Simulation summary

Calculations on GdNbN₂S (P3m1) with GGA-PBE yield a magnetization M of 0.00 μB per atom.
Calculations on BaLa₂O₄ (Cmcm) with a learned potential, on a structure that the potential relaxed and DFT didn't yield a V_MLIP (MLIP-relaxed geometry, not DFT-relaxed) of 18.13 A^3/atom, a MLIP formation energy (MLIP-relaxed structure, no DFT relaxation) of -3.468 eV/atom and a ML-potential decomposition energy (negative if stable, structure relaxed by the potential and not by DFT) of 44 meV/atom.
With r2SCAN meta-GGA, we obtain for Mo2Mn2FeB2 (Pmmn) a theoretical E_g of 0.00 eV.
With r2SCAN meta-GGA, we obtain for ilmenite-type ZnGeO₃ a ρ_calc of 6.26 g/cm3, an energy relative to competing phases of 10 meV/atom and a cohesive energy E_c of 4.53 eV/atom.